[LDA] NiCu6 (space group C2/m), +1.5% uniaxial strain along [010]: density of states within about 0.2 eV of the Fermi level = 0.419 states/eV per atom
[r²SCAN] Mo2Ru5Ti3 (space group P4/mmm, No. 123): density of states within about 0.2 eV of the Fermi level = 0.667 states/eV per atom
[PBEsol] CuP2Si (space group I-42d, No. 122), -3.6% uniaxial strain parallel to [100]: density of states within about 0.2 eV of the Fermi level = 0.492 states/eV per atom, energy relative to the unstrained cell = -0.383 meV/atom, uniaxial stress, positive in tension = -0.227 GPa
[WC] NaUO4 (space group R-3m): density of states within about 0.2 eV of the Fermi level = 0.385 states/eV per atom
[r²SCAN] TiAuZn2 (space group P4/mmm): density of states within about 0.2 eV of the Fermi level = 0.885 states/eV per atom, mean Fermi velocity = 3.837 10⁵ m/s
[r²SCAN] δ-NTa (space group Fm-3m, No. 225), pressure: 2.5 GPa: density of states within about 0.2 eV of the Fermi level = 0.396 states/eV per atom, mean Fermi velocity = 10.24 10⁵ m/s
[AM05] Co7Al (space group Fm-3m): density of states within about 0.2 eV of the Fermi level = 1.377 states/eV per atom, spin polarisation near the Fermi level = -70.09 %, largest spin moment on one atom = 1.743 μB
[PBEsol] AuCu2GaS4 (space group I-42m, No. 121): density of states within about 0.2 eV of the Fermi level = 0.631 states/eV per atom
[EV93] LaO3Ti (space group Imma, No. 74): density of states within about 0.2 eV of the Fermi level = 0.484 states/eV per atom
[TPSS] VS (space group F-43m): density of states within about 0.2 eV of the Fermi level = 0.415 states/eV per atom, mean Fermi velocity = 4.807 10⁵ m/s, spin polarisation near the Fermi level = -22.83 %, largest spin moment on one atom = 1.909 μB
[PBEsol] CoGeIrSc (space group F-43m, No. 216), pressure: 10 GPa: density of states within about 0.2 eV of the Fermi level = 0.348 states/eV per atom, mean Fermi velocity = 4.078 10⁵ m/s, spin polarisation near the Fermi level = 74.01 %, largest spin moment on one atom = 0.920 μB
[LDA] GeSnC (space group I41md) (remark: doubtful: it relaxed to a cell whose proportions differ from the given one's by over 8%): density of states within about 0.2 eV of the Fermi level = 0.288 states/eV per atom
[PBEsol] Al3Ga3Mn2 (space group Cmm2, No. 35): density of states within about 0.2 eV of the Fermi level = 0.375 states/eV per atom, spin polarisation near the Fermi level = 28.59 %, largest spin moment on one atom = 1.923 μB, energy relative to the C222 order = 8.168 meV/atom
[r²SCAN] Ca4RhSn3 (space group Pmm2, No. 25): density of states within about 0.2 eV of the Fermi level = 0.508 states/eV per atom
[LDA] HgS (space group P3_121, No. 152): density of states within about 0.2 eV of the Fermi level = 0.370 states/eV per atom, energy relative to the P3221 structure = 39.61 meV/atom
[WC] Bi2CoLa (space group P4/nmm, No. 129): density of states within about 0.2 eV of the Fermi level = 0.632 states/eV per atom, spin polarisation near the Fermi level = -3.76 %, largest spin moment on one atom = 1.040 μB